First-principles data

[HSE] LaZr2N2 (Immm, #71): calculated VBM–CBM gap = 0.00 eV
[HSE] Na2PtSe2 (Cmc21, #36): calculated VBM–CBM gap = 1.80 eV
[HSE] CaTi(BO3)2 (R-3, #148): calculated VBM–CBM gap = 4.97 eV
[HSE] Ca3La3(BO3)5 (P63mc, #186): calculated VBM–CBM gap = 6.54 eV
[r2SCAN+rVV10] Hf2Zr2O (P4/mmm, #123): calculated VBM–CBM gap = 0.00 eV
[rev-vdW-DF2] 1T-platinum(IV) sulfide: calculated VBM–CBM gap = 0.25 eV; vs experiment: band gap 0.95 eV (layer-type structure)
[DD-r2SCANH with spin-orbit coupling] RbIrS2 (R-3m): calculated VBM–CBM gap = 2.35 eV
[HSE] YAuO2 (R-3m): calculated VBM–CBM gap = 3.61 eV